Calculated properties

r2SCAN meta-GGA predicts that Al3SiCN3 (space group P3m1, trigonal) (carriers: holes, per-atom: 0.05) has a superconducting critical temperature T_c at a hole concentration of 0.05 per atom in r2SCAN of 0.5 K, a r2SCAN superconducting transition temperature from anisotropic theory with 0.05 holes per atom of 1.3 K, a r2SCAN electron-phonon coupling constant λ at a doping of 0.05 holes per atom of 0.33 and a r2SCAN logarithmically averaged phonon energy ħω_log at a doping of 0.05 holes per atom of 46.3 meV.